According to r2SCAN, the lanthanum yttrium oxide La4Y2O9 (space group C2/m) (-2.25% biaxial strain in the (001) plane, other dimensions held) has a mean distance to the closest neighbouring atom of 2.303 Å, a shortest La–neighbor distance in the first coordination shell of 2.308 Å and a distance from lanthanum to the furthest atom in its first coordination sphere of 2.755 Å. At the PBE level, molybdenum mononitride (space group P63/mmc) (+3% shear strain between [11-20] and [1-100]) shows a mean distance to the closest neighbouring atom of 2.156 Å, a shortest N–neighbor distance in the first coordination shell of 2.138 Å and a distance from nitrogen to the furthest atom in its first coordination sphere of 2.220 Å. According to PBE, Ru2GeSi (space group P21) (+1.6% uniaxial strain along [010], other dimensions held) has a mean distance to the closest neighbouring atom of 2.436 Å, a shortest Ru–neighbor distance in the first coordination shell of 2.422 Å and a distance from ruthenium to the furthest atom in its first coordination sphere of 2.999 Å. According to rVV10, gold dioxide (space group P42/mnm) has a mean distance to the closest neighbouring atom of 2.043 Å, a length of lattice vector a of 4.642 Å, a length of lattice vector c of 3.458 Å and a minimum distance from Au to any other atom of 2.043 Å. At the LDA level, Al3Ga3PAs5 (space group P3m1) (on the lattice of In3Al3PAs5) shows a mean distance to the closest neighbouring atom of 2.503 Å and an average nearest-neighbor distance at the 4-coordinate Ga site of 2.520 Å. According to PBEsol, Rb2Mg8YLuSb8 (space group C2/m) (+2% biaxial strain in the (001) plane, other dimensions held) has a mean distance to the closest neighbouring atom of 2.936 Å, a shortest Mg–neighbor distance in the first coordination shell of 2.818 Å and a distance from magnesium to the furthest atom in its first coordination sphere of 3.363 Å. At the PBE level, Co5Pd3 (space group P-6m2) (+1% uniaxial strain along [0001], other dimensions held) shows a mean distance to the closest neighbouring atom of 2.536 Å, a shortest Co–neighbor distance in the first coordination shell of 2.470 Å and a distance from cobalt to the furthest atom in its first coordination sphere of 2.639 Å. According to PBEsol, Cs2HgBr4 (space group P21) (on the lattice of Cs2HgI4) has a mean distance to the closest neighbouring atom of 2.930 Å and a mean first-shell distance at the Br site of 2.642 Å. According to PBE, the platinum antimonide Pt3Sb (space group I4/mmm) (+1.5% shear strain between [100] and [001]) (remark: doubtful: the cell may not be fully relaxed) has a mean distance to the closest neighbouring atom of 2.786 Å, a shortest Pt–neighbor distance in the first coordination shell of 2.777 Å and a distance from platinum to the furthest atom in its first coordination sphere of 3.136 Å. At the PBE+D3(BJ) level, ordered Ga0.625Al0.375Se (space group P3m1) (+2.25% shear strain between [1-100] and [0001]) shows a mean distance to the closest neighbouring atom of 2.467 Å, a shortest Al–neighbor distance in the first coordination shell of 2.457 Å and a distance from aluminum to the furthest atom in its first coordination sphere of 2.495 Å. At the PBEsol level, In2CuCl3 (space group P-3m1) (on the lattice of Li2CuCl3) shows a mean distance to the closest neighbouring atom of 2.484 Å and an average nearest-neighbor distance at the 6-coordinate In site of 2.659 Å. At the r2SCAN level, Nb3Zr2C2N3 (space group R3m) (+2% biaxial strain in the (11-20) plane, other dimensions held) shows a mean distance to the closest neighbouring atom of 2.253 Å, a shortest Nb–neighbor distance in the first coordination shell of 2.210 Å and a distance from niobium to the furthest atom in its first coordination sphere of 2.386 Å. At the PBEsol level, the indium gallium aluminum oxide In2GaAlO6 (space group P-6m2) (+2.4% uniaxial strain along [0001], other dimensions held) shows a mean distance to the closest neighbouring atom of 1.985 Å, a shortest Ga–neighbor distance in the first coordination shell of 1.901 Å and a distance from gallium to the furthest atom in its first coordination sphere of 2.015 Å. According to PBEsol, ordered Mg0.625Zn0.375O (space group R3m) (-2.25% biaxial strain in the (0001) plane, other dimensions held) has a mean distance to the closest neighbouring atom of 2.078 Å, a shortest Mg–neighbor distance in the first coordination shell of 2.064 Å and a distance from magnesium to the furthest atom in its first coordination sphere of 2.080 Å. At the PBEsol level, InGa2PBi2 (space group I-4m2) (+3% biaxial strain in the (001) plane, other dimensions held) shows a mean distance to the closest neighbouring atom of 2.671 Å, a shortest P–neighbor distance in the first coordination shell of 2.543 Å and a distance from phosphorus to the furthest atom in its first coordination sphere of 2.543 Å. At the r2SCAN+rVV10 level, an ultrathin sheet of ordered GeSe0.5Te0.5 (+6% biaxial strain in its plane) shows a mean distance to the closest neighbouring atom of 2.609 Å, an out-of-plane distance between the outermost atoms of 8.764 Å, a shortest Se–neighbor distance in the first coordination shell of 2.509 Å and a distance from selenium to the furthest atom in its first coordination sphere of 2.688 Å. According to PBEsol, the zinc antimonide Zn2Sb (space group P4/nmm) (on the lattice of Cu2Sb) has a mean distance to the closest neighbouring atom of 2.487 Å and a mean first-shell distance at the Zn site of 2.683 Å. According to r2SCAN, Ga6P5As (space group P3m1) (+2.25% shear strain between [0001] and [1-100]) has a mean distance to the closest neighbouring atom of 2.366 Å, a shortest Ga–neighbor distance in the first coordination shell of 2.360 Å and a distance from gallium to the furthest atom in its first coordination sphere of 2.453 Å. According to r2SCAN, the barium lead hafnium oxide BaPbHf2O6 (space group P4/mmm) (+1.8% shear strain between [100] and [001]) has a mean distance to the closest neighbouring atom of 2.232 Å, a shortest O–neighbor distance in the first coordination shell of 2.048 Å and a distance from oxygen to the furthest atom in its first coordination sphere of 2.091 Å. According to PBE, an ultrathin sheet of iron(II) iodide (-2.4% biaxial strain in its plane) has a mean distance to the closest neighbouring atom of 2.805 Å, an out-of-plane distance between the outermost atoms of 3.297 Å, a shortest I–neighbor distance in the first coordination shell of 2.805 Å and a distance from iodine to the furthest atom in its first coordination sphere of 2.805 Å. At the PBE level, an ultrathin sheet of ordered W0.5Mo0.5O3 (-1.2% biaxial strain in its plane) shows a mean distance to the closest neighbouring atom of 1.795 Å, an out-of-plane distance between the outermost atoms of 6.580 Å and a distance from tungsten to the furthest atom in its first coordination sphere of 1.928 Å. At the PBE+D3(BJ) level, ordered SnS1.5Se0.5 (space group P3m1) (on the lattice of W2S3Se) shows a mean distance to the closest neighbouring atom of 2.598 Å. At the PBEsol level, ordered Ge0.25Si0.75 (space group P2/m) (+2.4% biaxial strain in the (001) plane, other dimensions held) shows a mean distance to the closest neighbouring atom of 2.387 Å, a shortest Ge–neighbor distance in the first coordination shell of 2.426 Å and a distance from germanium to the furthest atom in its first coordination sphere of 2.468 Å. At the r2SCAN level, the zirconium titanium hafnium nitride ZrTi2Hf2N5 (space group R3m) (on the lattice of ZrTi2Nb2N5) shows a mean distance to the closest neighbouring atom of 2.174 Å and an average nearest-neighbor distance at the 6-coordinate Hf site of 2.210 Å.